Relaxed structures from a DFT study of Sn on Al's site in GaAlSb2 (P-4m2)

They can include metastable forms and reference structures, such as a clean host or a free molecule. Learned potentials proposed many of the starting structures, and made any amorphous part.

A periodic cell (Al11Ga12Sb24Sn, charge -1), relaxed in DD-RSH-CAM:
48
Lattice="-4.3383 -8.6766 -6.1288 4.3383 -8.6766 6.1288 -8.6766 4.3383 6.1288" pbc="T T T"
Al -6.404 -6.529 -3.179
Al -2.166 -10.855 -3.014
Sb -6.535 -8.655 -1.552
Sb -6.517 -4.406 -1.566
Sb -2.175 -13.031 -1.54
Sb -2.191 -4.169 -1.452
Sb -2.217 -8.869 -1.332
Ga -8.736 -4.353 -0.107
Ga -0.043 -17.3 0.048
Ga -0.018 -13.164 0.027
Ga -8.686 -8.662 0.001
Ga -4.361 -4.328 0.013
Ga 0.005 -4.194 0.017
Ga 0.035 -8.806 0.118
Ga -4.467 -8.744 0.098
Sb -8.546 -2.116 1.274
Sb -8.714 -6.473 1.521
Sb -4.352 -6.509 1.542
Sb 0.001 -6.485 1.461
Sb -4.312 -2.146 1.528
Sb 0.208 -15.225 1.634
Sb -0.001 -10.974 1.584
Sb -4.379 -10.906 1.598
Sb 0.022 -2.101 1.604
Al -6.542 -6.488 3.038
Al -2.137 -6.485 3.019
Al -6.509 -2.134 3.003
Al -6.564 -10.871 3.077
Al -2.179 -10.884 3.094
Al 2.156 -10.806 3.063
Al 2.129 -6.499 3.052
Al -2.165 -2.156 3.079
Sn -9.565 -2.192 3.906
Sb -6.578 -8.661 4.543
Sb -2.205 -8.65 4.523
Sb -6.578 -4.321 4.547
Sb -6.595 -13.045 4.566
Sb 2.153 -8.658 4.57
Sb -2.179 -4.338 4.579
Sb -6.524 0.028 4.571
Ga -0.056 -8.679 6.05
Ga -4.398 -8.558 6.021
Ga -4.402 -4.329 6.044
Ga -0.004 -4.351 6.13
Sb -4.364 -6.471 7.638
Sb 0.01 -6.535 7.642
Sb -4.373 -2.175 7.636
Al -2.169 -6.507 9.153
